First-principles data

Ge at the coincidence-site interface joining Mo(001) to TiN(001), most stable site, solute coverage 1 atom per 0.79 nm², 8:9 coincidence cell, 45° rotation, TiN strained -0.7% and -0.7% / DFT-r2SCAN (remark: an idealized interface, with no sites tried inside the TiN) / minimum Ge-Ti distance from the solute 2.63 Å / minimum Ge-Mo distance from the solute 2.64 Å / minimum Ge-N distance from the solute 3.48 Å / Q_Bader(Ge solute) -0.93 e / atomic volume of the Ge solute (Voronoi) 15.1 Å³